Simulation summary

Crystal  Case  Theory  Remark  Result
non-crystalline In-Zn oxide of metal composition In:Zn = 1:1  hydroxyl's O at interstitial H (charge +1)  r2SCAN with half a core hole  such values missed their lab check; a learned potential made the glass; some sites aren't minima in HSE06; most sites include a lasting rearrangement of the glass  O K-edge absorption centroid shift relative to the same atom without the defect, averaged over the 3 sites coordinated by 1 In and 2 Zn 1.51 eV; shift of the centroid of the O K-edge absorption (relative to the same atom without the defect, mean over the 3 sites where it's bonded to 3 Zn) 1.35 eV
amorphous InGaZnO4 of low density (5.24 g/cm³)  hydroxyl's O at interstitial H (charge +1)  LAK with a full core hole on r2SCAN geometries  such values missed their lab check; a learned potential made the glass; some sites aren't minima in HSE06; some sites include a lasting rearrangement of the glass  O K-edge absorption centroid shift relative to the same atom without the defect, averaged over the 3 sites coordinated by 1 In and 1 Ga 1.04 eV; O K-edge absorption centroid shift relative to the same atom without the defect, averaged over the 3 sites coordinated by 1 In and 2 Zn 0.67 eV
amorphous In-Ga-Zn oxide (In:Ga:Zn = 1:2:1)  O atom (of those within 4 Å) whose 1s level changes most at an O vacancy (charge 0)  LAK with a full core hole on r2SCAN geometries  such values missed their lab check; a learned potential made the glass; some sites include a lasting rearrangement of the glass  first-moment (centroid) shift ΔE of the O K-edge absorption versus the same atom in the defect-free host, mean for 16 sites 0.01 eV; O K-edge absorption centroid shift relative to the same atom without the defect, minimum over 16 sites -0.38 eV; highest value over 16 sites of the oxygen K-edge X-ray absorption centroid shift, referenced to the same atom without the defect 0.76 eV; standard deviation (1σ) of the O K-edge absorption centroid shift over 16 sites 0.26 eV; O K-edge absorption centroid shift relative to the same atom without the defect, averaged over the 4 sites coordinated by 2 Ga and 1 Zn -0.12 eV; shift of the centroid of the O K-edge absorption (relative to the same atom without the defect, mean over the 4 sites where it's bonded to 1 In, 1 Ga and 1 Zn) 0.25 eV
non-crystalline In–Ga–Zn oxide with [In]:[Ga]:[Zn] = 1:3:2  hydroxyl's O at interstitial H (charge +1)  r2SCAN with half a core hole  such values missed their lab check; a learned potential made the glass  first-moment (centroid) shift ΔE of the O K-edge absorption versus the same atom in the defect-free host, mean for 16 sites 1.31 eV; O K-edge absorption centroid shift relative to the same atom without the defect, minimum over 16 sites 0.98 eV; highest value over 16 sites of the oxygen K-edge X-ray absorption centroid shift, referenced to the same atom without the defect 1.73 eV; standard deviation (1σ) of the O K-edge absorption centroid shift over 16 sites 0.22 eV
non-crystalline In–Ga–Zn oxide with [In]:[Ga]:[Zn] = 3:1:2  hydroxyl's O at interstitial H (charge +1)  r2SCAN with a full core hole  such values missed their lab check; a learned potential made the glass; some sites include a lasting rearrangement of the glass  first-moment (centroid) shift ΔE of the O K-edge absorption versus the same atom in the defect-free host, mean for 16 sites 0.92 eV; O K-edge absorption centroid shift relative to the same atom without the defect, minimum over 16 sites 0.71 eV; highest value over 16 sites of the oxygen K-edge X-ray absorption centroid shift, referenced to the same atom without the defect 1.18 eV; standard deviation (1σ) of the O K-edge absorption centroid shift over 16 sites 0.17 eV; O K-edge absorption centroid shift relative to the same atom without the defect, averaged over the 6 sites coordinated by 2 In and 1 Zn 0.89 eV; shift of the centroid of the O K-edge absorption (relative to the same atom without the defect, mean over the 3 sites where it's bonded to 3 In) 1.01 eV